When Va_Ga in CuAu-I ordered InGaAs2 [No. 115] (net spin 1 μB at charge -2 and 0 μB at charge -3) is calculated with HISS, the ΔQ (-2/-3) is 5.10 amu^½ Å and the largest atomic displacement between the -2 and -3 charge states is 0.41 Å.